HSE06 hybrid DFT run on LiScSSe (P3m1, #156) finished: calculated band gap = 2.65 eV